one added water molecule (whole or as two hydroxyls) in amorphous Ga-Zn oxide (Ga:Zn = 1:5), Fermi level at the conduction band minimum, against water vapour by r2SCAN meta-GGA (remark: a learned potential made the glass; not checked against measurements, and a related check on crystals missed; without dispersion) => standard deviation over sites beside voids of the formation energy (charge 0, as two hydroxyls) 0.31 eV, standard deviation over sites beside voids of the formation energy (charge 0, as a whole molecule) 0.28 eV